Si-H bond cleavage of cluster Si(GeH3)3-H (SiGe model) by H2O(aq) helped by NH3, 3 additional explicit H₂O, etchant at 1 mol L⁻¹, associative reaction path by ωB97M-V/C-PCM//B3LYP-D4 (remark: this method missed its lab check; the change with temperature is unreliable) -> log10 of the Eyring rate per bond in s⁻¹ (80 °C, 1 mol/L of etchant) -4.7
In–O bond cleavage in the indium silicate cluster model In(OH)2(H2O)–OSi(OH)3 by HF with H3O⁺ in aqueous solution, reactants plus 3 explicit H2O, preformed etchant complex conc. 1 M, incoming group attaches to the metal first by ωB97M-V/C-PCM//B3LYP-D4 (remark: this method missed its lab check; the change with temperature is unreliable; the metal has fewer neighbors than in many solids, so may react far more easily than its film; the metal may hold too few waters; ωB97M-V's barriers on metals are below measured ones; forms with a further bridge, which can be much lower, were left out) -> log10 of the Eyring rate per bond in s⁻¹ (80 °C, 1 mol/L of preassociated etchant) 7.6
the aqueous oxidation of the Si-H bond of Si(OSiH3)(SiH3)2-H (a cluster model of silicon's native oxide) by H2O2 with HF, 3 further explicit waters, etchant at 1 mol/L, its parts already together, multistep oxidation by PBE0-D3(BJ)/SMD//B3LYP-D4 (remark: this method missed its lab check; the change with temperature is unreliable) -> log10 of the Eyring rate per bond in s⁻¹ (80 °C, 1 mol/L of preassociated etchant) -1.9
the aqueous oxidation of the Ge-Si bond of Ge(OH)F2-SiH3 (a cluster model of SiGe) by H2O2, 3 further explicit waters, etchant at 1 mol/L, multistep oxidation by PBE0-D3(BJ)/SMD//B3LYP-D4 (remark: this method missed its lab check; the change with temperature is unreliable; ωB97M-V's barriers for Ge and SiGe are far above those from measured etch rates) -> log10 of the Eyring rate per bond in s⁻¹ (80 °C, 1 mol/L of etchant) 3.0